Calculated properties

According to HSE, N incorporated on the C sublattice adjacent to interstitial H in 4H-carborundum in #186 (most favourable atomic arrangement for each defect charge) (remark: the pair may not be bound; it may have changed its form; not checked against measurements) has a change in formation energy at +2% biaxial strain in the (001) plane (charge +2, Fermi level at the valence band top) of 137 meV.